r²SCAN gives the (110) face of zircon-type ScAsO4 [I4_1/amd, No. 141] (top layer 2 O, then ScAs) a filled surface-state level above Ev of 0.29 eV and a direction-averaged surface stress (tensile positive) of 2.5 N/m. r²SCAN gives the (100) surface of EuMoO4F [P21/c] (ending in O over half a plane of O, Mo, O and O) a filled surface-state level above Ev of 0.51 eV and a direction-averaged surface stress (tensile positive) of 0.9 N/m. r2SCAN+U predicts that the (010) face of RbVO5P [P2_12_12_1, No. 19] (top layer O, then P, 2 O and O) has a filled surface-state level above Ev of 0.47 eV, an onset of empty surface states below the bulk CB edge of 0.35 eV and a direction-averaged surface stress (tensile positive) of 0.0 N/m. r²SCAN predicts that the (100) face of ordered Cd0.2Zn0.8O [I-4m2, No. 119] (top layer CdZn4O5, then CdZn4O5) has a filled surface-state level above Ev of 0.12 eV and a direction-averaged surface stress (tensile positive) of -0.6 N/m. r2SCAN+rVV10 gives the (100) face of Ba5P4 [Cmce, No. 64] (top layer P, then 2 Ba) a filled surface-state level above Ev of 0.16 eV and a direction-averaged surface stress (tensile positive) of 0.1 N/m. r²SCAN predicts that the (010) face of TaAlO4 [C2/m, No. 12] (top layer TaAlO4, then TaAlO4) has a filled surface-state level above Ev of 0.54 eV, an onset of empty surface states below the bulk CB edge of 0.23 eV and a direction-averaged surface stress (tensile positive) of 1.4 N/m. r2SCAN+rVV10 gives the (010) face of orthorhombic perovskite CaCsI3 (top layer a half-occupied layer of CsI, then I) a filled surface-state level above Ev of 0.42 eV and a direction-averaged surface stress (tensile positive) of 0.1 N/m. r²SCAN predicts that the (010) surface of BaVO2(PO4) [P21/c] (ending in O over Ba) has a filled surface-state level above Ev of 0.50 eV and a direction-averaged surface stress (tensile positive) of 0.7 N/m.